DFT results

Calculations on the (010) facet of Ga2In2La3 (C2/m, no. 12) (slab thickness = 6.2 Å) with BEEF-vdW yield a density of states within about 0.2 eV of the Fermi energy of 1.025 states/eV per atom.
With DFT (r2SCAN), we obtain for the (100) surface of AuGa (Pnma) (12.1 Å film) (remark: doubtful) a density of states within about 0.2 eV of the Fermi energy of 0.313 states/eV per atom.